r²SCAN+U run on monoclinic PuCa2Cs3O6 [#12] finished: E_f = -2.6 eV/atom
r2SCAN meta-GGA run on tetragonal In3ZnPd4Ba2 [#115] finished: E_f = -0.6 eV/atom
r2SCAN meta-GGA run on Mg2Pd3Cu [P-3m1] finished: E_f = -0.6 eV/atom
r²SCAN+U run on ScAlCr2O6 [R3] finished: E_f = -3.0 eV/atom
r2SCAN meta-GGA run on hexagonal VAuSe2 [#194] finished: E_f = -0.6 eV/atom
r²SCAN+rVV10 run on orthorhombic NaKCs2S2 [#72] finished: E_f = -1.3 eV/atom
r²SCAN+rVV10 run on monoclinic AuSrNaSe2 [#13] finished: E_f = -1.3 eV/atom
r²SCAN+rVV10 run on Fr2LiLaBr6 [Fm-3m] finished: E_f = -2.1 eV/atom
r²SCAN+rVV10 run on rhombohedral ordered CsI0.5Br0.5 [#166] finished: E_f = -1.9 eV/atom
r2SCAN meta-GGA run on orthorhombic NpKF4 [#65] finished: E_f = -3.8 eV/atom
r²SCAN+U run on Li3Ti3VO8 [C2/m] finished: E_f = -2.8 eV/atom
r2SCAN meta-GGA run on orthorhombic Al5Zn [#65] finished: E_f = 0.0 eV/atom
r2SCAN meta-GGA run on Nd2MgPtO6 [P21/c] finished: E_f = -2.7 eV/atom
r2SCAN meta-GGA run on orthorhombic MnLaSi2 [#63] finished: E_f = -0.7 eV/atom
r²SCAN+rVV10 run on triclinic C10H5ClF2N2OS [#2] finished: E_f = -0.3 eV/atom
r2SCAN meta-GGA run on CaScAgIn [F-43m] finished: E_f = -0.4 eV/atom
r2SCAN meta-GGA run on tetragonal Zn22Ce3 [#141] finished: E_f = -0.3 eV/atom
r2SCAN meta-GGA run on AgInGa6 [Pmm2] finished: E_f = 0.1 eV/atom
r2SCAN meta-GGA run on tetragonal Ni7Si2Sb [#139] finished: E_f = -0.3 eV/atom
r2SCAN meta-GGA run on monoclinic PdAg2F4 [#14] finished: E_f = -1.3 eV/atom
r²SCAN+rVV10 run on Sn3SbTe2 [Immm] finished: E_f = -0.2 eV/atom
r2SCAN meta-GGA run on monoclinic Al5Zn2 [#15] finished: E_f = 0.1 eV/atom
r²SCAN+rVV10 run on monoclinic Cr3Tl2Te6 [#12] finished: E_f = -0.4 eV/atom
r²SCAN+rVV10 run on tetragonal ordered Ba0.75Sr0.25I2 [#139] finished: E_f = -2.0 eV/atom